Ti2NbSn [P42/mmc]
functional: r2SCAN+rVV10
electronic DOS in a window of about ±0.4 eV centered on the Fermi energy: 1.110 states/eV per atom
spin polarisation in the vicinity of the Fermi level: 1.32 %
largest local spin magnetic moment μ_spin: 0.650 Bohr magnetons

FePdSe4 [R-3]
functional: r²SCAN
electronic DOS in a window of about ±0.4 eV centered on the Fermi energy: 0.584 states/eV per atom
total-energy difference E − E(ordered P21/c): 14.99 meV per atom